## TaRh<sub>4</sub>Al<sub>5</sub> (space group P4/mmm)
DFT-PBEsol results
volume per atom: 13.8 Å³ per atom